{"formula": "bixbyite In2O3", "sg": "#206", "case": "Zr–Zn defect pair (Zr_In–Zn_In), in its lowest form at each charge", "xc": "DD-r2SCAN", "remark": "the pair may not be bound; the supercell may bias an open shell's anisotropy; not checked against measurements", "algebraically smallest eigenvalue of P_ij, the elastic dipole tensor, in the +2 charge state with E_F at the valence-band edge (positive if the crystal expands) [eV]": -2.6, "P_2 (principal elastic dipole components ordered P_1 ≤ P_2 ≤ P_3, positive = expansive), q = +2, E_F = E_VBM [eV]": -0.8, "highest elastic dipole principal value for the defect with charge +2, Fermi level at the top of the valence band (expansion positive) [eV]": 2.2}
{"formula": "α-Al2O3", "sg": "R-3c", "case": "Ca on Al's site next to Cl on O's site, in its lowest form at each charge", "xc": "r²SCAN", "remark": "the supercell may bias an open shell's anisotropy; not checked against measurements", "algebraically smallest eigenvalue of P_ij, the elastic dipole tensor, in the +1 charge state with E_F at the valence-band edge (positive if the crystal expands) [eV]": 29.0, "P_2 (principal elastic dipole components ordered P_1 ≤ P_2 ≤ P_3, positive = expansive), q = +1, E_F = E_VBM [eV]": 34.2, "highest elastic dipole principal value for the defect with charge +1, Fermi level at the top of the valence band (expansion positive) [eV]": 46.3}
{"formula": "cubic Y2O3", "case": "vacancy–Cl defect pair (Va_O–Cl_O), in the lowest form on its migration path", "xc": "r²SCAN", "remark": "a rival form or path lies close; not checked against measurements", "algebraically smallest eigenvalue of P_ij, the elastic dipole tensor, in the +1 charge state with E_F at the valence-band edge (positive if the crystal expands) [eV]": 6.7, "P_2 (principal elastic dipole components ordered P_1 ≤ P_2 ≤ P_3, positive = expansive), q = +1, E_F = E_VBM [eV]": 12.1, "highest elastic dipole principal value for the defect with charge +1, Fermi level at the top of the valence band (expansion positive) [eV]": 20.9}
{"formula": "3C-SiC", "case": "vacancy–O defect pair (Va_Si–O_C), in its lowest form at each charge", "xc": "DD-r2SCAN", "remark": "not checked against measurements", "algebraically smallest eigenvalue of P_ij, the elastic dipole tensor, in the +1 charge state with E_F at the valence-band edge (positive if the crystal expands) [eV]": -4.5, "P_2 (principal elastic dipole components ordered P_1 ≤ P_2 ≤ P_3, positive = expansive), q = +1, E_F = E_VBM [eV]": -2.0, "highest elastic dipole principal value for the defect with charge +1, Fermi level at the top of the valence band (expansion positive) [eV]": 7.3}
{"formula": "wurtzite ZnO", "case": "vacancy–Ag defect pair (Va_O–Ag_Zn), in its lowest form at each charge", "xc": "DD-r2SCAN", "remark": "not checked against measurements", "algebraically smallest eigenvalue of P_ij, the elastic dipole tensor, in the +1 charge state with E_F at the valence-band edge (positive if the crystal expands) [eV]": 10.0, "P_2 (principal elastic dipole components ordered P_1 ≤ P_2 ≤ P_3, positive = expansive), q = +1, E_F = E_VBM [eV]": 11.9, "highest elastic dipole principal value for the defect with charge +1, Fermi level at the top of the valence band (expansion positive) [eV]": 12.6}
{"formula": "diamond cubic Si", "sg": "Fd-3m", "case": "Au on Si's site next to interstitial Fe, in its lowest form at each charge", "xc": "r²SCAN", "remark": "the spin is unsure", "algebraically smallest eigenvalue of P_ij, the elastic dipole tensor, in the +1 charge state with E_F at the valence-band edge (positive if the crystal expands) [eV]": -1.5, "P_2 (principal elastic dipole components ordered P_1 ≤ P_2 ≤ P_3, positive = expansive), q = +1, E_F = E_VBM [eV]": 1.6, "highest elastic dipole principal value for the defect with charge +1, Fermi level at the top of the valence band (expansion positive) [eV]": 10.6}
{"formula": "wurtzite AlN", "sg": "#186", "case": "vacancy–Y defect pair (Va_N–Y_Al), in its lowest form at each charge", "xc": "DD-r2SCAN", "remark": "the spin is unsure; not checked against measurements", "algebraically smallest eigenvalue of P_ij, the elastic dipole tensor, in the -1 charge state with E_F at the valence-band edge (positive if the crystal expands) [eV]": 7.3, "P_2 (principal elastic dipole components ordered P_1 ≤ P_2 ≤ P_3, positive = expansive), q = -1, E_F = E_VBM [eV]": 19.0, "highest elastic dipole principal value for the defect with charge -1, Fermi level at the top of the valence band (expansion positive) [eV]": 23.1}
{"formula": "hexagonal La2O3", "case": "O–Ge defect pair (O_i–Ge_La), in its lowest form at each charge", "xc": "r²SCAN", "remark": "the pair may not be bound; not checked against measurements", "algebraically smallest eigenvalue of P_ij, the elastic dipole tensor, in the +1 charge state with E_F at the valence-band edge (positive if the crystal expands) [eV]": -11.8, "P_2 (principal elastic dipole components ordered P_1 ≤ P_2 ≤ P_3, positive = expansive), q = +1, E_F = E_VBM [eV]": -5.5, "highest elastic dipole principal value for the defect with charge +1, Fermi level at the top of the valence band (expansion positive) [eV]": 6.0}
{"formula": "cubic Sc2O3", "sg": "#206", "case": "vacancy–F defect pair (Va_O–F_O), in the lowest form on its migration path", "xc": "GGA-PBEsol", "remark": "the pair may not be bound; a rival form or path lies close; not checked against measurements", "algebraically smallest eigenvalue of P_ij, the elastic dipole tensor, in the +3 charge state with E_F at the valence-band edge (positive if the crystal expands) [eV]": 2.9, "P_2 (principal elastic dipole components ordered P_1 ≤ P_2 ≤ P_3, positive = expansive), q = +3, E_F = E_VBM [eV]": 6.6, "highest elastic dipole principal value for the defect with charge +3, Fermi level at the top of the valence band (expansion positive) [eV]": 8.6}
{"formula": "MgO", "sg": "#225", "case": "Na–Li defect pair (Na_Mg–Li_Mg), in its lowest form at each charge", "xc": "HSE", "remark": "the supercell may bias an open shell's anisotropy; not checked against measurements", "algebraically smallest eigenvalue of P_ij, the elastic dipole tensor, in the -1 charge state with E_F at the valence-band edge (positive if the crystal expands) [eV]": 4.0, "P_2 (principal elastic dipole components ordered P_1 ≤ P_2 ≤ P_3, positive = expansive), q = -1, E_F = E_VBM [eV]": 6.7, "highest elastic dipole principal value for the defect with charge -1, Fermi level at the top of the valence band (expansion positive) [eV]": 8.9}
{"formula": "baddeleyite-type HfO2", "case": "Ta–Sr defect pair (Ta_Hf–Sr_Hf), in its lowest form at each charge", "xc": "HSE", "remark": "the supercell may bias an open shell's anisotropy; not checked against measurements", "algebraically smallest eigenvalue of P_ij, the elastic dipole tensor, in the -2 charge state with E_F at the valence-band edge (positive if the crystal expands) [eV]": 9.4, "P_2 (principal elastic dipole components ordered P_1 ≤ P_2 ≤ P_3, positive = expansive), q = -2, E_F = E_VBM [eV]": 14.7, "highest elastic dipole principal value for the defect with charge -2, Fermi level at the top of the valence band (expansion positive) [eV]": 23.2}
{"formula": "ZB GaAs", "case": "S–Ga defect pair (S_As–Ga_As), in its lowest form at each charge", "xc": "DD-r2SCAN", "algebraically smallest eigenvalue of P_ij, the elastic dipole tensor, in the 0 charge state (positive if the crystal expands) [eV]": -3.3, "intermediate eigenvalue of the elastic dipole tensor in charge state 0 (positive for lattice expansion) [eV]": 2.4, "highest principal component of the elastic dipole tensor, P_max (charge state 0, positive for expansion of the host) [eV]": 3.0}
{"formula": "alpha-GaN", "case": "vacancy–Ca defect pair (Va_N–Ca_Ga), in its lowest form at each charge", "xc": "DD-r2SCAN", "remark": "not checked against measurements", "algebraically smallest eigenvalue of P_ij, the elastic dipole tensor, in the 0 charge state (positive if the crystal expands) [eV]": 5.3, "intermediate eigenvalue of the elastic dipole tensor in charge state 0 (positive for lattice expansion) [eV]": 7.5, "highest principal component of the elastic dipole tensor, P_max (charge state 0, positive for expansion of the host) [eV]": 13.3}
{"formula": "wurtzite BeO", "sg": "P63mc", "case": "F on O's site next to a vacancy of O, in its lowest form at each charge", "xc": "r²SCAN", "remark": "not checked against measurements", "algebraically smallest eigenvalue of P_ij, the elastic dipole tensor, in the -1 charge state with E_F at the valence-band edge (positive if the crystal expands) [eV]": 0.8, "P_2 (principal elastic dipole components ordered P_1 ≤ P_2 ≤ P_3, positive = expansive), q = -1, E_F = E_VBM [eV]": 0.9, "highest elastic dipole principal value for the defect with charge -1, Fermi level at the top of the valence band (expansion positive) [eV]": 16.8}
{"formula": "zircon-type HfSiO4", "case": "Si–B defect pair (Si_Hf–B_Si), in its lowest form at each charge", "xc": "DD-r2SCAN", "remark": "not checked against measurements", "algebraically smallest eigenvalue of P_ij, the elastic dipole tensor, in the -1 charge state with E_F at the valence-band edge (positive if the crystal expands) [eV]": -30.5, "P_2 (principal elastic dipole components ordered P_1 ≤ P_2 ≤ P_3, positive = expansive), q = -1, E_F = E_VBM [eV]": -22.6, "highest elastic dipole principal value for the defect with charge -1, Fermi level at the top of the valence band (expansion positive) [eV]": -9.1}
{"formula": "zinc-blende InP", "case": "substitutional Os on the In site, in its lowest form at each charge", "xc": "HSE", "algebraically smallest eigenvalue of P_ij, the elastic dipole tensor, in the 0 charge state (positive if the crystal expands) [eV]": -9.1, "intermediate eigenvalue of the elastic dipole tensor in charge state 0 (positive for lattice expansion) [eV]": -8.8, "highest principal component of the elastic dipole tensor, P_max (charge state 0, positive for expansion of the host) [eV]": -3.7}